First-principles data

the reaction RuOF4* → RuF4* + O* on Ru(0001) by harmonic transition-state theory on r2SCAN+rVV10//rev-vdW-DF2 (remark: the same calculation in rev-vdW-DF2 missed its lab check on barriers; the saddle has no imaginary mode on a rigid slab) -> log10 of the forward rate constant in s⁻¹ (200 °C) 12.5, log10 of the forward rate constant in s⁻¹ (300 °C) 12.6, log10 of the forward rate constant in s⁻¹ (400 °C) 12.6, log10 of the backward rate constant in s⁻¹ (300 °C, per site at unit coverages) 4.3, log10 of the reaction probability per collision from the gas (300 °C) 0.0
the reaction HCOOH* → HCOO* + H* on Mo(110) precovered with 7.1 F per nm², 1.12 nm² cell by harmonic transition-state theory on rev-vdW-DF2 (remark: this method missed its lab check on clean surfaces' barriers; the layer rearranges into a higher form than its reference, and a lower one may exist; further bonds break past the saddle) -> log10 of the forward rate constant in s⁻¹ (200 °C) 7.3, log10 of the forward rate constant in s⁻¹ (300 °C) 8.4, log10 of the forward rate constant in s⁻¹ (400 °C) 9.1, log10 of the backward rate constant in s⁻¹ (300 °C, per site at unit coverages) 0.5